Simulation summary

| formula | case | theory | shortest bond from adsorbate N to surface Rh [Å] | C-N bond length within the adsorbate [Å] | N-N bond length within the adsorbate [Å] |
|---|---|---|---|---|---|
| (CH3)2NNH2 adsorbed on Rh(111) precovered with 3.0 PF3 per nm² | 1.01 nm² cell | rev-vdW-DF2 | 2.15 | 1.48 | 1.49 |